compound, symmetry, system, method, remark, result
MgScPdNi, "F-43m, No. 216", -, r2SCAN, -, lattice constant a 6.327 Å
MnPSe4, C2/m, "sheet, 2 layers", HSE12s, -, work function 5.49 eV
Ca5MnP4, "Cm, No. 8", "(010) surface plane, film thickness 6.1 Å", r2SCAN, not the ground state, surface energy 1.22 J/m2
FeZn2Al6, "P-62m, No. 189", -, PET-OMat-S (machine-learned potential), -, energy of formation -0.12 eV/atom
Sr2Pt4Zn3In, "P-4m2, No. 115", "neutral Va_Sr center, 30 atoms/cell", r2SCAN, -, density of states within about 0.4 eV of the Fermi level 0.307 states/eV per atom
SnZrO3, "R-3, No. 148", "free-standing 2D crystal, 2-layer slab", GW (G0W0@r2SCAN), -, theoretical band gap 4.20 eV
Li2CaBr4, "C2/m, No. 12", -, PBEsol, -, mean electron mass 0.36 m_e
CaSnF6, "Fm-3m, No. 225", "Si_Sn center, substitution level 1/4", r2SCAN, -, mean distance from the doped site to its 6 nearest neighbours 1.706 Å; change in volume per atom -19.41 %
beta-NaFeO2-type magnesium silicon nitride, -, "Au_Si center, dopant: Au, 6.25%", PBEsol, -, net spin moment of the cell 3 μB; largest spin moment on one atom 0.640 μB
CaRuNiSi2, "I-4m2, No. 119", "(100) surface plane, film thickness 5.9 Å", r2SCAN, -, density of states within about 0.2 eV of the Fermi level 0.595 states/eV per atom
Li2TiN2, "P-3m1, No. 164", "(11-20) surface plane, film thickness 6.1 Å", rev-vdW-DF2, -, electron affinity 2.35 eV
inverse Heusler Mn2CoAl, "F-43m, No. 216", "Hf_Al center, substitution level 1/8", BLYP, "doubtful: the moment doesn't fit the electron count, so bands are partly filled on this k-mesh", net spin moment of the cell 16.86 μB; largest spin moment on one atom 2.450 μB